Computed values

## C₃≡Si• centre near the nitrided SiO2/4H-SiC interfaces on the polar faces, 0.7 Å into the 4H-SiC from interface 1, the Si face, (0001), of 4H-SiC against nitrided SiO2, total charge +1, reaction: Si-H → bare Si + H on a nearby anion
HSE06 results
remark: one path at one site in one model; this method missed its lab check
energy of the transition state relative to the neutral passivated site alone and a hole at the valence edge of 4H-SiC: 1.36 eV
energy of the final state relative to the neutral passivated site alone and a hole at the valence edge of 4H-SiC: 0.39 eV